{"compound": "Ga4In3AlO12", "space_group": "P-3m1", "method": "MACE-MPA-0 (machine-learned potential)", "elastic Debye temperature [K]": 492.9}
{"compound": "Ag3Mg", "system": "(111) slab, ≈7 Å thick, Mg → Pb substitution at the outermost Mg sites", "method": "DFT-LDA", "remark": "doubtful", "density of states within about 0.2 eV of the Fermi level [states/eV per atom]": 0.345}